Simulation summary

Cs2Cu(SeO3)2 (C2/m, No. 12) | r2SCAN meta-GGA | cell volume per atom 21.4 Å3/atom